Calculated properties

Crystal	System	Functional	Remark	Highest harmonic wavenumber of H [cm⁻¹]	net atomic charge of H from Bader analysis [e]
substitutional H on an O site (H_O) in low-density amorphous InGaZnO4 (4.75 g/cm³)	H bound to a pair of In atoms at distances of 1.92 and 1.97 Å, q = +1, no O closer to H than the one at 2.69 Å	DFT-r2SCAN	a learned potential made the glass; this method's wavenumbers just missed their lab check	1298	-0.45